Calculated properties

At the binary-encounter-Bethe (BEB) theory on G0W0 levels//ωB97X-D3(BJ) level, gaseous Rh(iPr-amd)(CO)2 (name: dicarbonyl(N,N'-diisopropylacetamidinato)rhodium) (remark: not checked against measurements) shows a Maxwellian EII rate coefficient at kT_e = 2 eV of 1.5e-15 m³/s, a Maxwellian EII rate coefficient at kT_e = 3 eV of 9.6e-15 m³/s, a Maxwellian EII rate coefficient at kT_e = 5 eV of 5.6e-14 m³/s and a Maxwellian EII rate coefficient at kT_e = 10 eV of 2.8e-13 m³/s.